First-principles data

Hf2MoWO10 (space group Pm, no. 6)
functional: PBE0
remark: doubtful: it includes the strain energy of another functional's geometry
alloy formation enthalpy from the Pm parent compounds HfWO5 and HfMoO5: 1.936 meV per atom

FePt2Ni (space group P4/mmm)
functional: PBEsol
unit-cell parameter a: 3.813 Å
c-axis lattice parameter: 3.631 Å
measured: a = 3.871, c = 3.635 Å (ferronickelplatinum)

PbAl2TiO6 (space group C2/c, no. 15), neutral Ti vacancy (V_Ti), 40-atom supercell, elemental reference states
functional: r²SCAN
defect formation energy: 12.4 eV

Zr4Ti2NbN7 (space group R-3m, no. 166)
functional: MACE-MPA-0 (machine-learned potential)
bulk modulus B_0: 262 GPa